Simulation summary

Task: estimate the r²SCAN result for AgTi4Se8 (space group R-3m).
Answer: Ag 4d orbital occupancy per atom 9.8, DOS-weighted average of E − EF over occupied Ag 4d states -4.00 eV, Ti 3d orbital occupancy per atom 2.7, DOS-weighted average of E − EF over occupied Ti 3d states -3.07 eV, Se 4p orbital occupancy per atom 4.6 and DOS-weighted average of E − EF over occupied Se 4p states -3.27 eV

Task: estimate the r²SCAN result for CsNdO2 (space group P63/mmc).
Answer: Cs 5p orbital occupancy per atom 5.9, centre of gravity of the occupied Cs 5p states with respect to the top of the valence band -7.75 eV, Nd 5d orbital occupancy per atom 1.3, centre of gravity of the occupied Nd 5d states with respect to the top of the valence band -1.40 eV, O 2p orbital occupancy per atom 5.0 and centre of gravity of the occupied O 2p states with respect to the top of the valence band -0.88 eV

Task: estimate the r²SCAN result for As2HfTe2Zr (space group Imm2).
Answer: Hf 5d orbital occupancy per atom 3.0, DOS-weighted average of E − EF over occupied Hf 5d states -2.85 eV, Zr 4d orbital occupancy per atom 3.0, DOS-weighted average of E − EF over occupied Zr 4d states -2.48 eV, As 4s orbital occupancy per atom 1.7 and DOS-weighted average of E − EF over occupied As 4s states -10.61 eV

Task: estimate the r²SCAN result for AuCa2GeSi2 (space group Fmmm).
Answer: Si 3p orbital occupancy per atom 3.4 and DOS-weighted average of E − EF over occupied Si 3p states -3.39 eV